Simulation summary

crystal & space group & functional & result \\
\hline
SrZn2Sb2 & Pnma & r2SCAN+rVV10 & ⟨q$_{Bader}$⟩(Sr) 1.45 e; ⟨q$_{Bader}$⟩(Zn) 0.26 e; ⟨q$_{Bader}$⟩(Sb) -0.98 e \\
tetragonal CaAl$_3$Ge & I4mm & r2SCAN & ⟨q$_{Bader}$⟩(Ca) 1.38 e; ⟨q$_{Bader}$⟩(Al) 0.33 e; ⟨q$_{Bader}$⟩(Ge) -2.37 e \\
orthorhombic C$_{10}$H$_{10}$BCl$_2$F$_4$Mo & Pmmn & r2SCAN+rVV10 & ⟨q$_{Bader}$⟩(Mo) 1.70 e; ⟨q$_{Bader}$⟩(B) 2.52 e; ⟨q$_{Bader}$⟩(C) -0.13 e; ⟨q$_{Bader}$⟩(H) 0.16 e; ⟨q$_{Bader}$⟩(Cl) -0.55 e; ⟨q$_{Bader}$⟩(F) -0.87 e \\
cubic FeCoRuAl & F$\bar{4}$3m & r2SCAN & ⟨q$_{Bader}$⟩(Fe) 0.43 e; ⟨q$_{Bader}$⟩(Co) -0.60 e; ⟨q$_{Bader}$⟩(Ru) -1.75 e; ⟨q$_{Bader}$⟩(Al) 1.91 e \\
monoclinic Pd$_2$AuF$_8$ & C2/m & r2SCAN & ⟨q$_{Bader}$⟩(Pd) 1.57 e; ⟨q$_{Bader}$⟩(Au) 1.38 e; ⟨q$_{Bader}$⟩(F) -0.56 e \\
orthorhombic K$_3$SbS$_4$ & Cmc2$_1$ & r2SCAN+rVV10 & ⟨q$_{Bader}$⟩(K) 0.82 e; ⟨q$_{Bader}$⟩(Sb) 1.63 e; ⟨q$_{Bader}$⟩(S) -1.02 e \\
tetragonal ordered La$_4$Sb$_{2.5}$As$_{0.5}$ & I$\bar{4}$ & r2SCAN+rVV10 & ⟨q$_{Bader}$⟩(La) 1.32 e; ⟨q$_{Bader}$⟩(Sb) -1.74 e; ⟨q$_{Bader}$⟩(As) -1.83 e \\
tetragonal BaNi$_2$As$_4$ & I4/mmm & r2SCAN & ⟨q$_{Bader}$⟩(Ba) 1.42 e; ⟨q$_{Bader}$⟩(Ni) -0.02 e; ⟨q$_{Bader}$⟩(As) -0.34 e \\